formula & symmetry & case & theory & result \\
\hline
Hf$_2$O & Pnnm & chlorine-for-oxygen substitution, 1 of 8 replaced & r2SCAN & length of lattice vector a 5.132 angstrom; b-axis lattice constant 5.780 angstrom; length of lattice vector c 3.182 angstrom; average bond length at the dopant site (6 nearest neighbors) 2.441 angstrom; ΔV/V (per-atom volumes) 3.257 % \\
V$_2$NbTa$_2$C$_5$ & R-3m & germanium-for-carbon substitution (next to 3 Nb and 3 V), 1 of 20 replaced & r2SCAN & length of lattice vector a 3.129 angstrom; length of lattice vector c 37.53 angstrom; average bond length at the dopant site (6 nearest neighbors) 2.412 angstrom; ΔV/V (per-atom volumes) 2.868 % \\
RhCo4 & P-6m2 & Fe substituting for Co (site 1 of 5), 12.5% Fe & PBEsol & length of lattice vector a 2.540 angstrom; length of lattice vector c 20.24 angstrom; average bond length at the dopant site (12 nearest neighbors) 2.515 angstrom; ΔV/V (per-atom volumes) 0.755 % \\
Ag$_8$Al$_3$ & C2/m & - & r2SCAN & length of lattice vector a 9.203 angstrom; b-axis lattice constant 3.893 angstrom; length of lattice vector c 10.57 angstrom; density 8.597 g/cm³; mean distance to the closest neighbouring atom 2.803 angstrom; conventional-cell β 105.7 ° \\